the H$_{3}$PO$_{4}$-assisted Si(NH$_{2}$)$_{2}$(OH)-N(SiH$_{3}$)$_{2}$ + H2O reaction (aqueous Si–N cleavage, silicon nitride cluster model) (3 additional explicit water molecules, 1 M etchant, associative mechanism) was studied in ωB97M-V/SMD//B3LYP-D4 (remark: this method missed its lab check; probably overstates the barrier, as another protonated group would leave first; ωB97M-V's Si-N barriers are far below those from measured etch rates), where its Gibbs free energy barrier at 25 °C (largest rise from the reactants or any preceding minimum) equals 58.5 kJ mol⁻¹ and its common logarithm of the transition-state theory (TST) rate per bond per second in 1 molar etchant at 25 °C equals 2.6. Within ωB97M-V/C-PCM//B3LYP-D4, the aqueous-phase reaction of F⁻ with the tin silicate model cluster Si(OH)$_{3}$–OSn(OH)$_{3}$ that breaks the Si–O bond (extra explicit waters: 3, etchant: 1 M, mechanism: associative, path: alternative to the lowest found) (remark: this method missed its lab check; the metal has fewer neighbors than in many solids, so may react far more easily than its film; the metal may hold too few waters; forms with a further bridge, which can be much lower, were left out) is found to have a Gibbs free energy barrier at 25 °C (largest rise from the reactants or any preceding minimum) of 72.2 kJ mol⁻¹. Within ωB97M-V/C-PCM//B3LYP-D4, SiH$_{2}$-Si bond cleavage on model Si(100) (edge of a Si10 cage, H caps, etching species: HF, solvent: water) (direct mechanism with no adduct intermediate, 3 additional explicit waters, etchant concentration 1 mol/L) (remark: this method missed its lab check) is found to have a Gibbs free energy barrier at 25 °C (largest rise from the reactants or any preceding minimum) of 119.1 kJ mol⁻¹ and a common logarithm of the transition-state theory (TST) rate per bond per second in 1 molar etchant at 25 °C of -8.1. Si–N bond cleavage in Si(CH$_{3}$)(NH$_{2}$)$_{2}$-NHSiH$_{3}$ (a cluster model of SiCN) by OH⁻ in aqueous solution (3 additional explicit water molecules, 1 M etchant, associative mechanism) was studied in LC-ωPBE-D3(BJ)/SMD//B3LYP-D4 (remark: this method missed its lab check; ωB97M-V's Si-N barriers are far below those from measured etch rates), where its Gibbs free energy barrier at 25 °C (largest rise from the reactants or any preceding minimum) equals 75.1 kJ mol⁻¹ and its common logarithm of the transition-state theory (TST) rate per bond per second in 1 molar etchant at 25 °C equals -0.4. Within ωB97M-V/SMD//B3LYP-D4, Sn–O bond cleavage in Sn(OH)$_{3}$-OSn(OH)$_{3}$ (a cluster model of SnO$_{2}$) by H$_{2}$PO$_{4}$⁻ in aqueous solution (pathway with the entering group first bound to the metal, at 1 M etchant with 3 more explicit waters) (remark: this method missed its lab check; the metal has fewer neighbors than in many solids, so may react far more easily than its film; the metal may hold too few waters; ωB97M-V's barriers on metals are below measured ones; forms with a further bridge, which can be much lower, were left out) is found to have a Gibbs free energy barrier at 25 °C (largest rise from the reactants or any preceding minimum) of 40.5 kJ mol⁻¹ and a common logarithm of the transition-state theory (TST) rate per bond per second in 1 molar etchant at 25 °C of 5.7.